{"formula": "SrCoO2F", "sg": "Imm2", "xc": "r2SCAN+U", "calculated least direct gap [eV]": 2.77}